Simulation summary

Formula; Symmetry; Case; Functional; Remark; Result
NH3(ads) on Rh(111) with an initial acetylacetonate coverage of 1.9 per nm²; -; 1.57 nm² cell, acac: acetylacetonate; optB88-vdW//rev-vdW-DF2; "the same calculation in rev-vdW-DF2 missed its lab check on clean surfaces; the clean surface's cell may differ in width"; change in adsorbate binding energy from the clean surface (positive = weakened, negative = strengthened) -0.16 eV
HF-modified wurtzite ZnO(10-10) (3.0 molecules/nm² adsorbed on the clean surface); -; surface unit cell of 1.34 nm²; r2SCAN+rVV10; -; "pre-modification mean Bader charge of surface Zn that becomes bonded to 1 added F 1.24 e; mean Bader charge of surface Zn bonded to 1 added F, after modification 1.36 e; mean Zn–O back-bond length before modification, for back bonds that stay intact, surface Zn bonded to 1 of the added F 1.888 Å; dbb(Zn–O), mean over intact back bonds, after modification, surface Zn bonded to 1 added F 1.982 Å"
the gas-phase ion-pair formation e⁻ + CF3O → COF2⁺ + F⁻ + e⁻; -; parent molecule: trifluoromethoxy radical; B2GP-PLYP-D3(BJ)//ωB97X-D3(BJ); not checked against measurements; thermodynamic threshold (T = 0 K) 10.51 eV
beta-Ga2O3; C2/m; Mg on Ga's site next to a vacancy of O, charge 0, spin 1/2, on the O site with 3 Ga at a mean 1.91 Å and the Ga site with 6 O at a mean 2.00 Å, about C1 symmetry, nucleus: Mg with 5 O at 1.96 to 2.11 Å, part of the defect, 3.45 Å from the atom with the most spin; DD-PBE0 on HSE06 geometries; this charge is never the stable one; "CQ(²⁵Mg) 13.0 MHz; atomic spin population (Voronoi partitioning) 0.059 electrons"